Simulation summary

r2SCAN meta-GGA gives cubic perovskite CsCdF3 [Pm-3m] an electron band mass of 0.42 m₀.
GLLB-SC gives MgO [Fm-3m] an electron band mass of 0.41 m₀.
TPSS predicts that cubic calcium difluoride (-0.5% (001) biaxial strain) has an electron band mass of 0.56 m₀.
GGA-PBEsol gives GaAlN2 [P3m1] (on the lattice of InAlN2) an electron band mass of 0.15 m₀.
DFT-LDA predicts that ScInN2 [P4/mmm] (at 6 GPa) (remark: doubtful) has an electron band mass of 0.30 m₀.
GGA-PBEsol predicts that zinc monoselenide [F4̄3m] (at the lattice parameters of ZnS) has an electron band mass of 0.12 m₀. Measurements on unstrained ZnSe (zincblende, F-43m) find an electron mass of 0.14 m_e (300 K).
PBE+D3(BJ) predicts that B3 beryllium telluride has an electron band mass of 0.29 m₀.
PBE+D3(BJ) predicts that beta-carborundum has an electron band mass of 0.29 m₀. When SiC (F-43m) is measured, the electron mass is 0.345 m_e (cubic, average mass at X valley).
optB88-vdW predicts that ScLiS₂ [R3̄m] (under an applied pressure of 8 GPa) has an electron band mass of 0.47 m₀.
r2SCAN meta-GGA gives caesium bromide [Fm3̄m] (at the lattice parameters of CsI) an electron band mass of 0.41 m₀.
GGA-PBEsol predicts that ordered Hf₀.₂₅Zr₀.₇₅NiSn [P4̄3m] has an electron band mass of 0.52 m₀.
GGA-PBE predicts that CuAu-I Ga₀.₅Al₀.₅As (-0.8% axial strain in the [001] direction) (remark: doubtful) has an electron band mass of 0.08 m₀.